DFT-LDA gives polar o-HfO2 with 12.5% of the cations replaced by Tm and 3.12% of the O sites left vacant as compensation (0 GPa, Hf28Tm4O62 quasirandom supercell, single configuration) (remark: not checked against measurements) a unit-cell parameter a of 5.182 Å, a unit-cell parameter b of 5.010 Å and a cell length c of 5.054 Å.
r2SCAN meta-GGA gives polar o-Hf0.5Zr0.5O2 with 6.25% of the cations replaced by Ga and 1.56% of the O sites left vacant as compensation ((111) film, 0% epitaxial strain, one Hf15Zr15Ga2O63 SQS supercell) (remark: not checked against measurements) a unit-cell parameter a of 5.265 Å, a unit-cell parameter b of 5.038 Å and a cell length c of 5.069 Å.
r2SCAN+rVV10 predicts that Hf0.5Zr0.5O2 in the polar orthorhombic phase (space group Pca2_1, No. 29) with uncompensated V_O on 1.56% of O sites ((001) film, -2% epitaxial strain, one Hf16Zr16O63 SQS supercell) (remark: not checked against measurements) has a unit-cell parameter a of 5.144 Å, a unit-cell parameter b of 4.939 Å and a cell length c of 5.124 Å.
r2SCAN+rVV10 gives cation-deficient rocksalt Al0.67Sc0.33N with 18.8% Hf and 6.25% compensating vacancies on the cation sublattice (0 GPa, Al20Sc16Hf9N48 quasirandom supercell, single configuration) (remark: not checked against measurements) a unit-cell parameter a of 4.335 Å.